Within LAK ΔSCF on r²SCAN geometries, an In atom (with a share of the trapped electrons; neighbours O at 2.11, 2.13, 2.18, 2.42 and 2.43 Å; nearest metal Ga at 2.63 Å; 3.1 Å from the defect) at interstitial H (charge -1; as a hydroxyl; nearest metals Ga at 2.5 Å, Ga at 2.5 Å, Ga at 2.6 Å, Ga at 2.6 Å and Ga at 2.9 Å) in amorphous In-Ga-O with In:Ga = 1:5 (remark: not checked against measurements; a learned potential made the glass; metals trap two of the electrons, and in HSE06 such forms are almost never as stable as charge +1; includes a lasting rearrangement of the glass; without the cell's charged background, about 0.2 eV higher per unit of positive charge) is found to have an In 3d BE shift vs. mean In BE of the defect-free film of -0.51 eV. Within PBEsol ΔSCF on r²SCAN+rVV10 geometries, a C atom (in C5H7O2; bonded to 3 H and C; one of 2 alike) of reacted acetylacetone (enol) (split into C5H7O2 (on C and Si) and H (on C)) on bare 4H-SiC(11-20) (coverage 0.93 per nm²) (remark: other products may be lower) is found to have a C 1s binding energy (referenced to the vacuum level of the adsorbate-free surface, calibrated to one measured line) of 289.95 eV and a C 1s CLS relative to the substrate component of 1.85 eV. Within HSE06 on r²SCAN+rVV10 geometries, the P21/c monoclinic phase of ZrO2 with Sr dopants on 3.12% of cation sites and W co-dopants on 3.12% (zero pressure, one Zr30SrWO64 SQS) (remark: not checked against measurements) is found to have an energy of the highest filled state with respect to the polar Pca2_1 phase's, with the anions as the alignment reference of -0.04 eV and a lowest unoccupied level relative to that of the polar Pca21 phase, aligned at the anions of -0.13 eV. low-density a-SiO2 with one extra Ir atom (charge q = 0, average of all cells) was studied in PBEsol on r²SCAN geometries (remark: not checked against measurements; the glass is a bond-switching model), where its effective migration barrier over 10 Å, measured from the lowest site equals 2.61 eV. CH3OH(ads) → CH3(ads) + OH(ads) on O-covered Rh(111), initial O coverage 11.9 atoms nm⁻² (supercell area of 1.01 nm²) was studied in r²SCAN+rVV10//rev-vdW-DF2 (remark: not checked against measurements; the slab's lower magnetic state isn't used), where its ΔrE for separately adsorbed species equals 0.92 eV. the aqueous cleavage of the Si-O bond of Si(OSiH3)2(O⁻)-OSiH3 (a cluster model of SiO2 in an alkali) by water (helped by H3PO4) (associative pathway, 3 additional explicit waters, etchant concentration 1 mol/L) was studied in ωB97M-V/C-PCM//B3LYP-D4 (remark: this method missed its lab check), where its ΔGPC relative to isolated reactants (T = 25 °C) equals -47.0 kJ/mol. Within r2SCAN, C on O's site in monoclinic ZrO2 (P21/c) (on the O site with 4 Zr neighbours at a mean 2.21 Å, net spin 1 μB at charge -1 and 0 μB at charge -2) (remark: one charge is never the lowest (negative U)) is found to have a mass-weighted structural difference ΔQ = (Σ mi ΔR_i²)^½ between charge states -1 and -2 of 1.84 amu^½ Å and a peak atomic displacement for the -1/-2 charge-state pair of 0.10 Å. Within PBEsol on rescaled r²SCAN geometries, a free-standing 1.78 nm thick (10-10) film of hexagonal titanium (Ti) (P63/mmc, no. 194) (14 atomic layers, Ti termination top and bottom, bulk-truncated d12 = 0.85 Å) (remark: functionals differ widely on its moments) is found to have a Fermi-level DOS per atom of 1.20 states/(eV atom). Within ωB97X-D3(BJ), the transition state of the gas-phase silylation RuF5 + SiHCl3 → Ru(SiCl3)F4 + HF (quartet path) is found to have a distance between the H and F atoms of the bond being made of 1.28 Å and a H–F Mayer bond order (forming bond) of 0.31. Within PBEsol on r²SCAN geometries, Zr on W's site in amorphous W2C (mean over sites) (remark: not checked against measurements; a learned potential made the glass; sites were chosen for an easy hop of the host's atom) is found to have an energy gained on bringing a W vacancy from far away to a neighbouring site of 0.25 eV, a barrier to jump into a neighbouring W vacancy of 0.41 eV and a vacancy-hop activation energy relative to W self-diffusion (migration barrier difference minus binding energy) of -0.77 eV. The reaction Sr-O + HF → Sr-F + H-O of one molecule with one Sr-O bond in amorphous SrTiO3 network (at one 2.55 Å bond picked for a low transition state, with the attacked Sr bonded to 6 O, and the leaving O to 1 Ti and 3 Sr at angles of 93°, 100° and 143° to the bond, before the molecule comes) was studied in r²SCAN+rVV10 (remark: a learned potential made the glass), where its net Bader charge of the strontium atom under attack equals 1.62 e and its net Bader charge on the departing O equals -1.29 e. gaseous SiMe2(vinyl) (name: dimethyl(vinyl)silicon) was studied in binary-encounter-Bethe (BEB) theory on G0W0 levels//ωB97X-D3(BJ) (remark: not checked against measurements), where its total electron-impact ionization cross section at 8 eV equals 0.127 Å², its total electron-impact ionization cross section at 10 eV equals 0.503 Å², its total electron-impact ionization cross section at 12 eV equals 1.22 Å², its total electron-impact ionization cross section at 15 eV equals 2.90 Å², its total electron-impact ionization cross section at 20 eV equals 6.58 Å² and its total electron-impact ionization cross section at 30 eV equals 11.6 Å². polar orthorhombic (Pca21) Hf0.5Zr0.5O2 with Al on 6.25% of the cation sites and Cl on 3.12% of the anion sites (stress-free, one quasi-random Hf15Zr15Al2O62Cl2 cell) was studied in PBEsol (remark: not checked against measurements; uncertain, as one strain is very soft), where its VRH bulk modulus equals 178 GPa and its isotropic aggregate shear modulus, (GV + GR)/2 equals 93 GPa. Re on In's site in zinc-blende InP (F-43m) (net spin 1 μB at charge +1 and 0 μB at charge 0) was studied in HSE06 (remark: such values missed their lab check), where its free-to-bound emission linewidth at 0 K (electron capture in charge state +1) equals 0.12 eV and its photoluminescence linewidth at 0 K for recombination of a valence-band hole with the defect in charge state 0 equals 0.12 eV. polar o-phase HfO2 (Pca2_1) doped with Mg on 3.12% of cation sites, with 1.56% of the O sites vacant for charge compensation and a further 1.56% vacant uncompensated (fully relaxed, one Hf31MgO62 SQS, uniform shift-across (SA) switching path through Pbcm, O passing through the cation planes) was studied in r2SCAN (remark: not checked against measurements), where its barrier height for polarization switching equals 171.4 meV per formula unit, its energy of the switched state relative to the initial state, with the dopant sites unchanged equals 10.0 meV per formula unit and its spontaneous polarisation along c, taken as half the switched charge equals 68.0 μC/cm². Within ωB97M-V/SMD//B3LYP-D4, HF-induced splitting of SiH(GeH3)2-OH (SiGe model cluster) at its Si–O bond under aqueous conditions (associative pathway, 3 additional explicit waters, etchant concentration 1 mol/L) (remark: this method missed its lab check) is found to have a gas-phase electronic contribution to the activation free energy at 25 °C of 37.2 kJ/mol, an implicit solvation contribution to the free energy barrier at 25 °C of -38.3 kJ/mol, a ΔZPVE term in ΔG‡ (25 °C) of 4.1 kJ/mol, a finite-temperature enthalpy correction to the Gibbs free energy barrier (without ZPVE) at 25 °C of -2.8 kJ/mol and an entropic contribution (−TΔS‡) to the Gibbs free energy of activation at 25 °C of 57.2 kJ/mol.